First-principles data

DFT-PBEsol gives As3 Bi1 Ni4 P4 in No. 1 a Bi–neighbour distance averaged over the 4 closest atoms of 2.549 Å.